Simulation summary

compound, space group, system, theory, remark, result
monoclinic Al2B3N3P2, Cm, -, GGA-PBE, -, hole eff. mass (directional harmonic avg.) 0.439 m_e
rhombohedral GeTiO3, R-3, under biaxial strain of -2% in the (0001) plane, MS2, -, hole eff. mass (directional harmonic avg.) 0.576 m_e
HfZr2O6, Immm, at 4 GPa, GGA-PBEsol, doubtful, hole eff. mass (directional harmonic avg.) 0.699 m_e
rhombohedral ordered Mg0.4Zn0.6O, R3m, -, GGA-PBEsol, -, hole eff. mass (directional harmonic avg.) 0.796 m_e
MgZnNBr, R3m, at 1 GPa, r²SCAN+D3(BJ), -, hole eff. mass (directional harmonic avg.) 0.680 m_e
gallium telluride (GaTe), -, "freestanding sheet, uniaxially strained in-plane by +2%, normal to a shortest lattice vector", PBEsol+D3, -, hole eff. mass (directional harmonic avg.) 0.324 m_e
orthorhombic ordered Ga0.5Al0.5N, Pmn2_1, under biaxial strain of +0.8% in the (001) plane, DFT-LDA, -, hole eff. mass (directional harmonic avg.) 0.567 m_e
Zn5S3SeTe, Imm2, "-1.5% biaxial strain in the (001) plane, other dimensions held", r2SCAN meta-GGA, doubtful, hole eff. mass (directional harmonic avg.) 0.472 m_e
tetragonal Li6S2ClI, P4/mmm, -, GGA-PBE, -, hole eff. mass (directional harmonic avg.) 0.937 m_e
cubic lanthanum yttrium aluminum oxide (LaYAl2O6), Fm-3m, -, GGA-PBEsol, -, hole eff. mass (directional harmonic avg.) 0.783 m_e; shear modulus (VRH average) 144.2 GPa; Hill-averaged Young's modulus 352.8 GPa; elastic stiffness constant C11 381.9 GPa; elastic stiffness constant C12 127.5 GPa
LaSO, Cmce, -0.75% uniaxial strain along [100], GGA-PBEsol, doubtful, hole eff. mass (directional harmonic avg.) 0.912 m_e
monoclinic ordered Ge0.3Si0.7, Cm, -, GGA-PBE, -, hole eff. mass (directional harmonic avg.) 0.172 m_e